{"formula": "Σ79 (11 1 6)[11-2] symmetric tilt grain boundary in bcc W", "xc": "LAK + Landauer transport", "remark": "the same calculation in r2SCAN missed its lab check", "areal resistance [fΩ m²]": 1.52, "average reflection probability R [%]": 52.9, "Landauer conductance per unit cross-sectional area [×10¹⁵ S/m²]": 0.3486}
{"formula": "Cs single atom on divacancy-defective freestanding h-BN monolayer", "xc": "r2SCAN+rVV10", "remark": "this method missed its lab check", "E_ads at the most favorable site, referenced to the isolated atom, positive for binding [eV]": 3.91, "saddle-point energy for passing through, measured from the free-atom limit [eV]": 1.77, "formation energy at the most stable site, referenced to bulk Cs [eV]": -3.13, "E_f of the penetration transition state (μ_Cs = bulk Cs) [eV]": 2.55, "relative energy of the deepest site (zero: adatom on pristine sheet) [eV]": -3.63, "energy difference between the penetration transition state and an adatom on the pristine sheet, positive if the transition state is higher [eV]": 2.05}
{"formula": "reaction PO₂Cl(g) → PO₂(g) + Cl(g)", "xc": "r2SCAN-D4//ωB97X-D3(BJ)", "remark": "not checked against measurements", "bond dissociation energy at 0 K [eV]": 3.44}
{"formula": "fcc Ir Σ11 (113)[1-10] symmetric tilt GB with O at the boundary", "case": "on Ir sites, solute coverage 8.16 atoms/nm²", "xc": "r2SCAN meta-GGA", "remark": "the solute changed the boundary's structure", "min. O-Ir interatomic distance, d_min [Å]": 1.98, "Bader charge qB of the O impurity [e]": -0.88, "extra boundary-normal displacement of the grains compared with the clean boundary (positive = expansion) [Å]": -0.39}
{"formula": "single gas-phase pair of neutral P and Xe atoms", "case": "lowest-lying state found, measured from the free-atom dissociation limit", "xc": "scalar-relativistic r2SCAN", "remark": "not checked against measurements", "pair interaction energy at an interatomic distance of 1.2 Å [eV]": 77.12, "pair interaction energy at an interatomic distance of 1.3 Å [eV]": 53.64, "pair interaction energy at an interatomic distance of 1.4 Å [eV]": 36.93, "pair interaction energy at an interatomic distance of 1.5 Å [eV]": 25.24, "pair interaction energy at an interatomic distance of 1.6 Å [eV]": 17.18, "pair interaction energy at an interatomic distance of 1.8 Å [eV]": 8.002}
{"formula": "a-HfO₂ with 6.7 F/nm²", "case": "ligand transfer F* + NbCl5 → Cl* + NbFCl4, which hands Cl to a top Hf atom (originally bonded to 5 F and 1 O), lateral cell area of 1.19 nm²", "xc": "r2SCAN+rVV10", "remark": "not checked against measurements; one patch of a glass that a learned potential made; the surface is metastable, as it has a lower form", "energy of adsorption before the reaction step (negative if bound) [eV]": -1.55, "reaction energy to the adsorbed products, referenced to the separated reactants, excluding desorption [eV]": -0.87}
{"formula": "F-terminated Si(100)-(2×1) (one F per dimer atom)", "case": "etch step (*Si)2(*SiF)Si• + CH2F2(g) → (*Si)2(*SiF)SiF + CH2F(g) (the dangling bond taking F from CH2F2), periodic slab with a lateral area of 1.18 nm²", "xc": "HSE06-D3(BJ)//r2SCAN+rVV10 with a CCSD(T) cluster correction", "remark": "not checked against measurements", "energy change on adsorption of the intact reactant (negative if bound) [eV]": -0.36, "energy of reaction for infinitely separated reactants and products [eV]": -0.51, "E(adsorbed products) − E(separated reactants) [eV]": -0.82, "desorption energy of the gas-phase product [eV]": 0.32}
{"formula": "reaction PdOCl(g) + e⁻ → PdO(g) + Cl⁻(g)", "xc": "r2SCAN-D4//ωB97X-D3(BJ)", "remark": "not checked against measurements", "0 K thermochemical threshold energy [eV]": -0.06}
{"formula": "gas-phase oxygen atom transfer reaction MoO₂F₂ + CO → MoOF₂ + CO₂", "xc": "ωB97X-D3(BJ)", "transition-state entropy relative to the separated reactants at 298 K and 1 bar for the triplet pathway [J/(mol K)]": -117.9, "ZPE correction to ΔH‡ (triplet surface, relative to separated reactants) [kJ/mol]": -0.1}
{"formula": "alpha-germanium selenide", "case": "Taᵢ center", "xc": "HSE06 hybrid DFT", "remark": "this charge state isn't settled", "nearest-neighbour Ta–Se distance, charge state +4 [Å]": 2.52, "nearest-neighbour Ta–Se distance, charge state +3 [Å]": 2.37, "nearest-neighbour Ta–Se distance, charge state +1 [Å]": 2.45, "nearest-neighbour Ta–Se distance, charge state -1 [Å]": 2.47}
{"formula": "gas-phase ligand exchange between MoCl₅ and Si₂H₆ to form MoHCl₄ and SiH₃SiH₂Cl", "xc": "r2SCAN-D4//ωB97X-D3(BJ)", "remark": "not checked against measurements", "ΔH‡(298 K) relative to separated reactants on the doublet surface [kJ/mol]": 52.5}
{"formula": "CCN on the Al-terminated (001) surface of θ-phase CuAl₂", "xc": "RPBE//rev-vdW-DF2", "remark": "the same calculation in rev-vdW-DF2 missed its lab check", "formation energy taking CH₄(g), NH₃(g) and H₂(g) as reference states [eV]": 3.76}
{"formula": "SiH₃* → SiH₂* + H* on the Si-terminated tetragonal WSi₂(112) surface", "xc": "RPBE//rev-vdW-DF2", "remark": "not checked against measurements", "surface reaction energy ΔE, each adsorbate in its own cell [eV]": -0.26}
{"formula": "adsorbate-free Ru(0001)", "case": "C atom (bonded to 2 H and 2 C, and to Ru of the surface) of intact adsorbed 3-hexyne, adsorbate coverage of 0.99 per nm²", "xc": "r2SCAN ΔSCF on r2SCAN+rVV10 geometries", "remark": "its lab check passed, but had no case like this", "BE(C 1s) relative to the Fermi edge with single-line experimental calibration [eV]": 284.84}
{"formula": "Al₂Ti", "sg": "Cmmm, no. 65", "case": "complex of one Al atom on an Ti site and one Ti vacancy, with b the longer of the a and b axes", "xc": "r2SCAN + transition-state theory with r2SCAN vibrations", "remark": "this method missed its lab check on diffusion in compounds; may not be converged with the cell's size; uses lower magnetic states in which it wasn't relaxed", "log10(D_defect,b / cm² s⁻¹) at 300 °C": -23.9}
{"formula": "the gas-phase dissociation MoFCl2⁺ → MoCl2 + F⁺", "xc": "ωB97M-V//ωB97X-D3(BJ)", "remark": "not checked against measurements", "reaction energy for dissociation at 0 K [eV]": 13.47}
{"formula": "combined attack of HF and H₃O⁺ on a SiF₃-OSiH₃ cluster representing SiO₂ with Si–O bond rupture in aqueous medium", "case": "associative route in 1 M pre-associated etchant with 3 extra explicit solvent waters", "xc": "LC-ωPBE-D3(BJ)/SMD//B3LYP-D4", "remark": "this method missed its lab check", "free energy of the pre-reaction complex with respect to the isolated reactants at 25 °C [kJ/mol]": 28.2, "activation free energy ΔG‡ from the isolated reactants to TS1 at 25 °C (H transfer with formation of the Si-F bond) [kJ/mol]": 42.3, "Gibbs free energy of the first intermediate (adduct) relative to the separated reactants at 25 °C [kJ/mol]": 26.5, "Gibbs free energy of the second transition state (H transfer) relative to the separated reactants at 25 °C [kJ/mol]": 38.9, "relative Gibbs energy of the adduct INT2 (25 °C, separated reactants as zero) [kJ/mol]": 35.7, "Gibbs free energy change from the isolated reactants to transition state 3 (silicon–oxygen bond scission) at 25 °C [kJ/mol]": 55.2}
{"formula": "surface reaction SiH₂Cl* → SiH₂* + Cl* on the Si-terminated PtSi(011) surface (axes b < a < c)", "xc": "harmonic transition-state theory on r2SCAN+rVV10//rev-vdW-DF2", "remark": "the same calculation in rev-vdW-DF2 missed its lab check on barriers; no saddle, as the path falls straight to the products", "200 °C forward rate constant, log10(k/s⁻¹)": 7.9, "300 °C forward rate constant, log10(k/s⁻¹)": 8.6, "400 °C forward rate constant, log10(k/s⁻¹)": 9.1, "log10 of the reverse rate constant in s⁻¹ at 300 °C, per site at unit coverages": 5.0}
{"formula": "hydrogen interstitial defect in amorphous In-Ga-Zn oxide of metal composition In:Ga:Zn = 1:3:2", "case": "charge state +1, hydroxyl group, bonds O–Zn 2.03 Å, O–In 2.22 Å, O–Ga 2.27 Å, nearest H···O contact 1.85 Å", "xc": "r2SCAN meta-GGA", "remark": "a learned potential made the glass; this method's wavenumbers just missed their lab check", "ω(O-H), harmonic stretch [cm⁻¹]": 3493, "O–H bond length [Å]": 0.975, "Bader charge of H [e]": 0.58}
{"formula": "transition state in the aqueous cleavage of the Ge-Ge bond of Ge(GeH3)2F-GeH3 (a cluster model of germanium) by water", "case": "3 further explicit waters, in pure water, direct path with no adduct; at this point: Ge-O forms, Ge-Ge breaks and H transfer", "xc": "B3LYP-D4/C-PCM", "Ge-Ge bond distance (bond to the leaving group) [Å]": 3.643, "absolute value of the imaginary frequency [cm⁻¹]": 42, "forming Ge–O bond distance [Å]": 1.924, "∠(incoming group···central atom–leaving group) [degrees]": 63}
{"formula": "polar orthorhombic (Pca21) Hf0.5Zr0.5O2 with Y on 6.25% of the cation sites and compensating vacancies on 1.56% of the O sites", "case": "(111) film at +2% biaxial strain, one quasi-random Hf15Zr15Y2O63 cell, single domain, axis 1 the long one and 3 along the polarization as counted from fluorite", "xc": "r2SCAN meta-GGA", "remark": "not checked against measurements", "stiffness coefficient C11 [GPa]": 267, "stiffness coefficient C22 [GPa]": 362, "stiffness coefficient C33 [GPa]": 365, "stiffness coefficient C23 [GPa]": 109, "stiffness coefficient C13 [GPa]": 70, "stiffness coefficient C12 [GPa]": 93}
{"formula": "α-cristobalite SiO₂(101) surface with 4.9 single silanols/nm²", "case": "etch step (*O)2TiF2 + HCl(g) → (*O)TiClF2 + *OH (HCl breaking the Ti-O back bond; once the site has reacted with 1 HF; Ti in place of the reacting Si atom; the site also has a dative bond to *OH), periodic slab with a lateral area of 1.63 nm²", "xc": "transition-state theory on HSE06-D3(BJ)//r2SCAN+rVV10 with a ωB97M-V cluster correction", "remark": "r2SCAN+rVV10 missed its lab check on barriers", "log10 of the reaction rate per free site in s⁻¹ from the gas phase at 1 Torr and 25 °C": -4.3, "log10 of the reaction rate per free site in s⁻¹ from the gas phase at 1 Torr and 250 °C": -1.5, "log10 of the reaction rate per free site in s⁻¹ from the gas phase at 1 Torr and 600 °C": 0.1, "base-10 logarithm of the first-order rate constant in s⁻¹ for reaction of the adsorbed reactant at 25 °C": 1.0, "base-10 logarithm of the first-order rate constant in s⁻¹ for reaction of the adsorbed reactant at 250 °C": 5.7, "base-10 logarithm of the first-order rate constant in s⁻¹ for reaction of the adsorbed reactant at 600 °C": 8.1}
{"formula": "Ni vacancy on the Al/Ni-terminated (211) surface of CsCl-type NiAl", "case": "non-reconstructed surface", "xc": "DFT (PBEsol)", "remark": "the same calculation in r2SCAN missed its lab check on pure metals' adatoms; a lower path may exist", "Em⊥, migration barrier perpendicular to the [01-1] direction [eV]": 2.39, "diffusion activation energy Q = E_f + Em across [01-1], stoichiometric crystal at 300 °C [eV]": 2.56}
{"formula": "gas-phase reaction SiHCl3 + NH3 → SiCl3(NH2) + H2", "xc": "transition-state theory on ωB97M-V//PBE0-D3(BJ)", "remark": "not checked against measurements; the barrier from the reactants' complex may be much higher", "log10 of the pseudo-first-order rate coefficient (s⁻¹) at 200 °C under 100 Pa of the co-reactant": -14.6, "log10 of the pseudo-first-order rate coefficient (s⁻¹) at 300 °C under 100 Pa of the co-reactant": -11.6, "log10 of the pseudo-first-order rate coefficient (s⁻¹) at 400 °C under 100 Pa of the co-reactant": -9.4}